Simulation summary

Q: What does DFT-r2SCAN give for CaPt₂Zn₉ (#141)?
A: The Pt 5d orbital occupancy per atom is 9.4, the occupied Pt 5d band centre relative to E_F is -3.57 eV, the Zn 3d orbital occupancy per atom is 10 and the occupied Zn 3d band centre relative to E_F is -7.57 eV.

Q: What does r²SCAN+rVV10 give for CaLaAgSe₂S (#63)?
A: The Ag 4d orbital occupancy per atom is 9.8, the centre of gravity of the occupied Ag 4d states with respect to the top of the valence band is -4.00 eV, the La 5d orbital occupancy per atom is 1.9, the La 4f orbital occupancy per atom is 0.2, the centre of gravity of the occupied La 4f states with respect to the top of the valence band is -1.31 eV and the Se 4p orbital occupancy per atom is 4.9.